Crystal & System & Method & Remark & Transition level above valence band (+7/+5) [eV] & Transition level below conduction band (+7/+5) [eV] \\
\hline
m-hafnium oxide & S-Y pair (S_O–Y_Hf) & HSE06 & S_O–Y_Hf(+7) may not be converged; the host may rearrange around S_O–Y_Hf(+5); S_O–Y_Hf(+5) may not be converged; a level of S_O–Y_Hf may be missing & 0.42 & 5.27 \\